r²SCAN run on low-density amorphous structure of InGaZnO4 at 5.53 grams per cubic centimetre, 24 Ga atoms, no defects, quench #6 (remark: not checked against measurements; a learned potential made the glass) finished: rms deviation of per-atom initial-state Ga 1s shifts from their mean = 0.22 eV, minimum initial-state ΔBE(Ga 1s) referenced to the average BE = -0.47 eV, maximum ΔEB(Ga 1s) (initial-state, relative to the atoms' mean) = 0.37 eV